First-principles data

the wurtzstannite Cu2ZnSnS4(010) surface (outermost layer 2 S, subsurface 2 Cu, from the bulk band edges) was studied in HSE06 hybrid DFT, where its VBM depth below vacuum equals 5.69 eV. Experimentally, Cu2ZnSnS4 (I-4) has an ionisation energy of 5.28 eV (single crystal, XPS).